{"compound": "Al₄LaRhSi₂", "space_group": "P4/mmm", "method": "derived from the RPA on formation and cohesion (on r²SCAN's orbitals)", "heat released on formation per unit weight in the random phase approximation [kJ/g]": 1.202}